Calculated properties

| compound | space group | case | theory | atomic volume [A^3/atom] |
|---|---|---|---|---|
| CSi5 | No. 156 | - | PET-OMat-S (machine-learned potential) | 16.8 |
| NbInS2Se2 | No. 6 | uniaxially strained by +1.5% along [001] | PBE+D3(BJ) | 23.3 |
| Li2MgZrO4 | I-4m2 | +1.6% uniaxial strain along [001] | PET-MAD-S 1.6 (machine-learned potential) | 10.1 |
| zinc-blende MnN | F-43m | +1% biaxial strain in the (110) plane | r²SCAN | 9.5 |
| TiHfCN | R3m | - | CHGNet 0.3.0 (machine-learned potential) | 11.1 |
| Ca5As3H | No. 193 | biaxially strained by +2% in the (0001) plane | MACE-MPA-0+D3(BJ) (machine-learned potential) | 22.9 |
| Y3Si6N11 | No. 100 | 6 GPa | r²SCAN | 11.4 |
| YHfZr3AlN2 | P3m1 | - | SevenNet-0 (machine-learned potential) | 18.2 |